Calculated properties

Calculations on Li2ZnGe (space group F-43m) with r2SCAN yield a calculated energy band gap of 0.28 eV.